DFT results

1. CdO (100) surface [No. 140], 7.6 Å film: N12-SX calculated band gap 1.3 eV; vs lab value: CdO (Fm-3m): optical gap = 2.3 eV (undoped)